Simulation summary

InGaZnO4 in the R3m structure with 11.1% Sb occupancy of the Zn positions (dopant density 1.4×10²¹ cm⁻³), layered Ga/Zn ordering, periodically repeated neutral impurities of C_s symmetry, r2SCAN lattice of the pure host crystal, spin-orbit coupling not included / r2SCAN (remark: the same calculation in HSE06 missed its lab check; another form is close in energy, and other methods may prefer it) / E_F − E_V 3.320 eV / increase in the optical gap ΔE_g,opt 1.584 eV / optical effective mass of electrons m*_opt 0.517 m₀ / bare plasma frequency ω_p 1.91 eV
anatase TiO2 (I41/amd) containing 4.6×10²⁰ cm⁻³ substitutional Ta on Ti sites (1.56% site fraction), periodically doped with neutral impurities, r2SCAN cell parameters from before doping, excluding SOC / r2SCAN (remark: the same calculation in HSE06 missed its lab check) / E_F − E_V 2.795 eV / optical effective mass of electrons m*_opt 0.774 m₀ / bare plasma frequency ω_p 0.903 eV
P6₃mc phase of ZnO with 1.39% of its zinc atoms replaced by vanadium (5.9×10²⁰ cm⁻³), periodically doped with neutral impurities, r2SCAN cell parameters from before doping, excluding SOC / TASK on r2SCAN geometries (remark: the same calculation in HSE06 missed its lab check) / E_F − E_V 2.846 eV / increase in the optical gap ΔE_g,opt 0.870 eV / optical effective mass of electrons m*_opt 0.409 m₀ / bare plasma frequency ω_p 1.41 eV
wurtzite CdSe (P63mc) with Al on 1.39% of the Cd sites (2.4×10²⁰ cm⁻³), periodic array of neutral dopants, at the undoped r2SCAN+rVV10 lattice, no spin-orbit coupling / TASK on r2SCAN geometries (remark: the same calculation in HSE06 missed its lab check) / E_F − E_V 2.746 eV / increase in the optical gap ΔE_g,opt 0.756 eV / optical effective mass of electrons m*_opt 0.276 m₀ / bare plasma frequency ω_p 1.11 eV
ZnSe (F-43m) with 6.25% of the Zn atoms replaced by Al (1.4×10²¹ cm⁻³), periodically doped with neutral impurities, r2SCAN cell parameters from before doping, excluding SOC / TASK on r2SCAN geometries (remark: the same calculation in HSE06 missed its lab check; the sampled k-points may miss some valleys) / E_F − E_V 4.000 eV / increase in the optical gap ΔE_g,opt 1.324 eV / optical effective mass of electrons m*_opt 0.432 m₀ / bare plasma frequency ω_p 2.09 eV